Computed values

DFT (PBEsol) predicts that cubic TaZr3C4 in Pm-3m (remark: doubtful) has an energy relative to the composition-weighted average of ZrC and TaC in their Fm-3m forms of -15.08 meV/atom.